First-principles data

hafnium tungstate (HfW₂O₈) (space group P2₁3), positive charge carriers (holes) by HSE06+SOC (remark: The holes are so heavy that they may hop rather than move in bands, which the calculation assumes) -> Seebeck coefficient at 600 K (doping 1e+18 per cm³) 799 μV/K, Seebeck coefficient at 600 K (doping 1e+19 per cm³) 600 μV/K, Seebeck coefficient at 600 K (doping 1e+20 per cm³) 402 μV/K, Seebeck coefficient at 600 K (doping 1e+21 per cm³) 201 μV/K
Rb₂Mg(H₂P₂O₇)₂·2H₂O (space group P1̄), n-type conduction by HSE06+SOC -> Seebeck coefficient at 600 K (doping 1e+18 per cm³) -497 μV/K, Seebeck coefficient at 600 K (doping 1e+19 per cm³) -301 μV/K, Seebeck coefficient at 600 K (doping 1e+20 per cm³) -126 μV/K
scheelite-type potassium metaperiodate, positive charge carriers (holes) by HSE06+SOC (remark: The holes are so heavy that they may hop rather than move in bands, which the calculation assumes) -> Seebeck coefficient at 600 K (doping 1e+18 per cm³) 903 μV/K, Seebeck coefficient at 600 K (doping 1e+19 per cm³) 705 μV/K, Seebeck coefficient at 600 K (doping 1e+20 per cm³) 506 μV/K, Seebeck coefficient at 600 K (doping 1e+21 per cm³) 308 μV/K
PdF4 (space group Fdd2), electrons by HSE06+SOC (remark: The electrons are so heavy that they may hop rather than move in bands, which the calculation assumes) -> Seebeck coefficient at 600 K (doping 1e+18 per cm³) -843 μV/K, Seebeck coefficient at 600 K (doping 1e+19 per cm³) -645 μV/K, Seebeck coefficient at 600 K (doping 1e+20 per cm³) -446 μV/K, Seebeck coefficient at 600 K (doping 1e+21 per cm³) -244 μV/K
Rb₃Er(PO₄)₂ (space group P3̄m1), n-type conduction by DFT-HSE06 -> Seebeck coefficient at 600 K (doping 1e+18 per cm³) -482 μV/K, Seebeck coefficient at 600 K (doping 1e+19 per cm³) -287 μV/K, Seebeck coefficient at 600 K (doping 1e+20 per cm³) -116 μV/K
thorium oxide selenide (ThOSe) (space group P4/nmm), n-type conduction by HSE06+SOC -> Seebeck coefficient at 600 K (doping 1e+18 per cm³) -482 μV/K, Seebeck coefficient at 600 K (doping 1e+19 per cm³) -287 μV/K, Seebeck coefficient at 600 K (doping 1e+20 per cm³) -115 μV/K
BaCaSi (space group Pnma), positive charge carriers (holes) by r2SCAN+SOC (remark: The undoped crystal's own electrons and holes change the coefficient by 10 μV/K or more up to 10¹⁹ per cm³ at 600 K and up to 10²⁰ at 900 K, and the second set's often at heavier doping and lower temperature too. Those values, of which some even have their sign reversed, hang on the gap, and on giving electrons and holes the same relaxation time. r2SCAN usually makes a gap too narrow. HSE06 gives these bands a gap of 0.68 eV) -> Seebeck coefficient at 600 K (doping 1e+18 per cm³) 47 μV/K, Seebeck coefficient at 600 K (doping 1e+19 per cm³) 432 μV/K, Seebeck coefficient at 600 K (doping 1e+20 per cm³) 263 μV/K, Seebeck coefficient at 600 K (doping 1e+21 per cm³) 111 μV/K
antifluorite dicalcium stannide, positive charge carriers (holes) by r2SCAN+SOC (remark: The undoped crystal's own electrons and holes change the coefficient by 10 μV/K or more up to 10¹⁸ per cm³ at 600 K and up to 10²⁰ at 900 K, and the second set's often at heavier doping and lower temperature too. Those values, of which some even have their sign reversed, hang on the gap, and on giving electrons and holes the same relaxation time. r2SCAN usually makes a gap too narrow. HSE06 gives these bands a gap of 0.93 eV) -> Seebeck coefficient at 600 K (doping 1e+18 per cm³) 601 μV/K, Seebeck coefficient at 600 K (doping 1e+19 per cm³) 641 μV/K, Seebeck coefficient at 600 K (doping 1e+20 per cm³) 447 μV/K, Seebeck coefficient at 600 K (doping 1e+21 per cm³) 258 μV/K
YSiTe₃ (space group P3̄1m), n-type conduction by HSE06+SOC -> Seebeck coefficient at 600 K (doping 1e+18 per cm³) -591 μV/K, Seebeck coefficient at 600 K (doping 1e+19 per cm³) -394 μV/K, Seebeck coefficient at 600 K (doping 1e+20 per cm³) -207 μV/K, Seebeck coefficient at 600 K (doping 1e+21 per cm³) -60 μV/K
ordered In₀.₅Al₀.₅S (space group C2/c), n-type conduction by HSE06+SOC -> Seebeck coefficient at 600 K (doping 1e+18 per cm³) -424 μV/K, Seebeck coefficient at 600 K (doping 1e+19 per cm³) -233 μV/K, Seebeck coefficient at 600 K (doping 1e+20 per cm³) -87 μV/K
KSb(PO₄)₂ (space group R3̄), n-type conduction by r2SCAN+SOC -> Seebeck coefficient at 600 K (doping 1e+18 per cm³) -585 μV/K, Seebeck coefficient at 600 K (doping 1e+19 per cm³) -388 μV/K, Seebeck coefficient at 600 K (doping 1e+20 per cm³) -199 μV/K, Seebeck coefficient at 600 K (doping 1e+21 per cm³) -49 μV/K
CdZnSeS (space group P3m1), n-type conduction by HSE06+SOC -> Seebeck coefficient at 600 K (doping 1e+18 per cm³) -345 μV/K, Seebeck coefficient at 600 K (doping 1e+19 per cm³) -163 μV/K, Seebeck coefficient at 600 K (doping 1e+20 per cm³) -49 μV/K
TiRuIrGa (space group F-43m), electrons by r2SCAN+SOC (remark: The undoped crystal's own electrons and holes change the coefficient by 10 μV/K or more up to 10²⁰ per cm³ at 300 K, up to 10²⁰ at 600 K and up to 10²¹ at 900 K, and the second set's often at heavier doping and lower temperature too. Those values, of which some even have their sign reversed, hang on the gap, and on giving electrons and holes the same relaxation time. HSE06 gives these bands a gap of 0.52 eV) -> Seebeck coefficient at 600 K (doping 1e+18 per cm³) 27 μV/K, Seebeck coefficient at 600 K (doping 1e+19 per cm³) 12 μV/K, Seebeck coefficient at 600 K (doping 1e+20 per cm³) -124 μV/K, Seebeck coefficient at 600 K (doping 1e+21 per cm³) -163 μV/K
KSn(SO₄)F (space group P1̄), positive charge carriers (holes) by HSE06+SOC -> Seebeck coefficient at 600 K (doping 1e+18 per cm³) 634 μV/K, Seebeck coefficient at 600 K (doping 1e+19 per cm³) 437 μV/K, Seebeck coefficient at 600 K (doping 1e+20 per cm³) 244 μV/K, Seebeck coefficient at 600 K (doping 1e+21 per cm³) 88 μV/K
ordered Ba₀.₅Sr₀.₅S (space group R3̄m), positive charge carriers (holes) by r2SCAN+SOC -> Seebeck coefficient at 600 K (doping 1e+18 per cm³) 702 μV/K, Seebeck coefficient at 600 K (doping 1e+19 per cm³) 504 μV/K, Seebeck coefficient at 600 K (doping 1e+20 per cm³) 314 μV/K, Seebeck coefficient at 600 K (doping 1e+21 per cm³) 160 μV/K
La₂BiO₅ (space group P2₁/c), n-type conduction by r2SCAN+SOC (remark: The undoped crystal's own electrons and holes change the coefficient by 10 μV/K or more up to 10²⁰ per cm³ at 300 K, up to 10²⁰ at 600 K and up to 10²¹ at 900 K, and the second set's often at heavier doping and lower temperature too. Those values hang on the gap, and on giving electrons and holes the same relaxation time. r2SCAN usually makes a gap too narrow. HSE06 gives these bands a gap of 0.11 eV) -> Seebeck coefficient at 600 K (doping 1e+18 per cm³) -5 μV/K, Seebeck coefficient at 600 K (doping 1e+19 per cm³) -9 μV/K, Seebeck coefficient at 600 K (doping 1e+20 per cm³) -47 μV/K, Seebeck coefficient at 600 K (doping 1e+21 per cm³) -72 μV/K